DFT results

## Hf₂TlC MAX phase
DFT (r2SCAN) results
shear modulus: 93 GPa
Young's modulus: 228 GPa

## holmium hafnium boride (HoHfB₄) (space group P6/mmm)
DFT (r2SCAN) results
shear modulus: 213 GPa
Young's modulus: 480 GPa

## In8BiAs7 (space group F-43m)
DFT (r2SCAN) results
shear modulus: 26 GPa
Young's modulus: 68 GPa

## TiAuAl intermetallic (space group P6₃/mmc)
DFT (r2SCAN) results
shear modulus: 63 GPa
Young's modulus: 164 GPa

## AgOF (space group P21/c)
DFT (r2SCAN) results
shear modulus: 22 GPa
Young's modulus: 60 GPa

## samarium manganese aluminum oxide (SmMnAlO₅) (space group Pbam)
r2SCAN+U results
shear modulus: 103 GPa
Young's modulus: 262 GPa

## W2B (space group I4/m)
DFT (PBEsol) results
shear modulus: 168 GPa
Young's modulus: 435 GPa

## CeCd(PO4)2 (space group I-4m2)
r2SCAN+rVV10 results
shear modulus: 47 GPa
Young's modulus: 127 GPa

## Tl2InGaTe4 (space group I-42m)
r2SCAN+rVV10 results
shear modulus: 15.7 GPa
Young's modulus: 39.7 GPa

## calcium lanthanum telluride (CaLa₂Te₄) (space group I4̄2d)
r2SCAN+rVV10 results
shear modulus: 26 GPa
Young's modulus: 66 GPa

## Ca7Sb3N2 (space group I4/mmm)
DFT (PBEsol) results
shear modulus: 33 GPa
Young's modulus: 82 GPa

## Zn₂NBr (space group Pna2₁)
DFT (r2SCAN) results
shear modulus: 24 GPa
Young's modulus: 63 GPa

## palladium selenide (PdSe₂) (space group C2/c)
r2SCAN+rVV10 results
shear modulus: 33 GPa
Young's modulus: 83 GPa

## hafnium germanide (Hf₂Ge) (space group I4/mcm)
DFT (r2SCAN) results
shear modulus: 102 GPa
Young's modulus: 247 GPa

## CsMgScSe3 (space group Cmcm)
DFT (r2SCAN) results
shear modulus: 18 GPa
Young's modulus: 44 GPa

## Sb2TeSe2 (space group Pnma)
r2SCAN+rVV10 results
shear modulus: 14 GPa
Young's modulus: 36 GPa

## sodium strontium aluminum phosphide (NaSr₂AlP₃) (space group C2/m)
r2SCAN+rVV10 results
shear modulus: 34 GPa
Young's modulus: 83 GPa

## zinc indium tin phosphide (ZnIn₂SnP₄) (space group I4̄2m)
r2SCAN+rVV10 results
shear modulus: 38 GPa
Young's modulus: 97 GPa

## ZnSO3 (space group Pnma)
DFT (r2SCAN) results
shear modulus: 46 GPa
Young's modulus: 119 GPa

## FeIr₄ intermetallic (space group I4/m)
DFT (r2SCAN) results
shear modulus: 177 GPa
Young's modulus: 449 GPa

## CrO(PO4) (space group Pnma)
r2SCAN+rVV10 results
shear modulus: 38 GPa
Young's modulus: 91 GPa

## VSeCl (space group I-4m2)
DFT (r2SCAN) results
shear modulus: 23 GPa
Young's modulus: 57 GPa

## lutetium zinc gallium oxide (LuZnGaO₄) (space group P2/m)
DFT (r2SCAN) results
shear modulus: 67 GPa
Young's modulus: 179 GPa

## NbSbO₅ (space group C2/c)
DFT (r2SCAN) results
shear modulus: 101 GPa
Young's modulus: 259 GPa

## calcium gallium germanide (Ca₂Ga₃Ge) (space group P3m1)
DFT (r2SCAN) results
shear modulus: 41 GPa
Young's modulus: 99 GPa

## In₂Si₂O₇ (space group P2₁/c)
DFT (r2SCAN) results
shear modulus: 70 GPa
Young's modulus: 182 GPa

## PbGe₄O₉ (space group C2)
DFT (r2SCAN) results
shear modulus: 51 GPa
Young's modulus: 133 GPa

## Bi(N₃)₃ (space group P1̄)
r2SCAN+rVV10 results
shear modulus: 15 GPa
Young's modulus: 37 GPa

## manganese cobalt boride (Mn₃Co₂₀B₆) (space group Fm3̄m)
DFT (r2SCAN) results
shear modulus: 109 GPa
Young's modulus: 277 GPa

## Y3MgO (space group Pm-3m)
DFT (r2SCAN) results
shear modulus: 53 GPa
Young's modulus: 127 GPa

## spinel ZnCr₂O₄
r2SCAN+U results
shear modulus: 79 GPa
Young's modulus: 209 GPa

## sodium manganese oxide (Na₄Mn₅O₁₂) (space group C2/c)
DFT (r2SCAN) results
shear modulus: 47 GPa
Young's modulus: 124 GPa